Computed values

With r2SCAN, we obtain for SrCa3Cu (space group P21/m) an E_f of 0.00 eV/atom.
Calculations on Hg3In2Se6 (space group R3, #146) with r2SCAN+rVV10 yield an E_f of -0.44 eV/atom.
Calculations on BeSiAsP (space group I2_12_12_1, #24) with r2SCAN yield an E_f of -0.37 eV/atom.
Calculations on KRhAs (space group P4/nmm, #129) with rev-vdW-DF2 yield an E_f of -0.51 eV/atom.
With r2SCAN+D4, we obtain for Au2Sb3 (space group R-3m) an E_f of -0.02 eV/atom.
Calculations on Cs2HgAsI6 (space group Fm-3m, #225) with r2SCAN+rVV10 yield an E_f of -0.86 eV/atom.
As measured, MgGeO3 (phase not stated) has a formation enthalpy of -1208.3 kJ/mol (298 K). Calculations on ilmenite-type MgGeO3 (space group R-3) with r2SCAN+rVV10 yield an E_f of -2.41 eV/atom.
Calculations on Ti2MnFe3 (space group P6_3/mmc, #194) with r2SCAN yield an E_f of -0.18 eV/atom.